DFT results

Compound & Space group & System & Theory & Remark & Result & experiment \\
\hline
AcNa$_{2}$Se$_{4}$Y & P2/m & lead on the sodium site (site 1 of 2), 1 in 8 & PET-MAD-S 1.6 (machine-learned potential) & - & energy of substitution 2.13 eV & - \\
ordered Sn$_{0.5}$Ge$_{0.5}$SSe & P3m1 & neutral selenium-on-germanium antisite defect, 24-atom cell, from the pure elements & HSE06+D3(BJ) & doubtful: it includes the strain energy of another functional's geometry & ΔE$_{f}$ 1.34 eV & - \\
ordered GaSe$_{0.25}$S$_{0.75}$ & C2/m & two-dimensional structure, 2 layers & r2SCAN+D3(BJ)-ATM & - & electron effective mass m* 0.23 m_0 & - \\
Pb$_{4}$S$_{5}$Se$_{2}$Sn$_{3}$ & Cm & neutral lead-on-tin antisite defect (site 1 of 3), 42-atom cell, from the pure elements & HSE & - & ΔE$_{f}$ -0.44 eV & - \\
(110)-oriented Co$_{3}$Fe$_{5}$Pt$_{2}$ surface & P4/mmm & 7.7 Å film & HSE & doubtful: it includes the strain energy of another functional's geometry & surface energy 2.35 J/m2 & - \\
Sb$_{3}$SnTe$_{4}$Y$_{8}$ & R$\bar{3}$m & neutral tellurium-on-antimony antisite defect, 32-atom cell, from the pure elements & GGA-PBEsol & - & ΔE$_{f}$ -0.28 eV & - \\
Ti4NbMo3Fe4 & P2/m & - & GGA-PBEsol & - & electronic density of states near the Fermi level (within about 0.4 eV) 1.097 states/eV per atom & - \\
CdAs2 & Pna21 & neutral As vacancy (site 1 of 2), 24-atom cell, Cd-rich & HSE & doubtful: it includes the strain energy of another functional's geometry & ΔE$_{f}$ 1.83 eV & - \\
AlRh$_{6}$V & P4/mmm & neutral aluminum-on-vanadium antisite defect, 32-atom cell & HSE & - & electronic density of states near the Fermi level (within about 0.4 eV) 0.506 states/eV per atom & - \\
(10$\bar{1}$0)-oriented Au$_{3}$Cu$_{3}$Ga surface & P6$_{3}$/m & 12.5 Å film & GGA-PBEsol & - & surface energy 1.21 J/m2 & - \\
(11$\bar{2}$0)-oriented 4H hexagonal Ag surface & - & 4.3 Å film & r²SCAN & - & surface energy 1.10 J/m2 & Ag (Fm-3m): mean surface energy = 1.13 J/m² (solid-vapor) \\
Hf$_{2}$Se$_{6}$Zr & C2/m & two-dimensional structure, 1 layer & r2SCAN+rVV10 & - & ionization potential 5.93 eV & - \\
HfOsP & P31m & - & SCAN+rVV10 & - & electronic density of states near the Fermi level (within about 0.4 eV) 0.424 states/eV per atom & - \\
(0001)-oriented MnNi$_{3}$ surface & P6$_{3}$/mmc & 6.1 Å film & HSE & doubtful & electronic density of states near the Fermi level (within about 0.2 eV) 0.184 states/eV per atom; degree of spin polarisation around E$_{F}$ 10.40 % & - \\
RuSc$_{6}$Se$_{2}$ & P$\bar{6}$2m & - & HSE & doubtful: it includes the strain energy of another functional's geometry & heat of formation -0.94 eV per atom & - \\
(11$\bar{2}$0)-oriented CdInPS surface & R3m & 4.1 Å film & HSE & - & average nearest-neighbor distance 2.472 Å; film thickness measured between the outermost atomic centers 2.679 Å; shortest nearest-neighbor distance 2.461 Å & - \\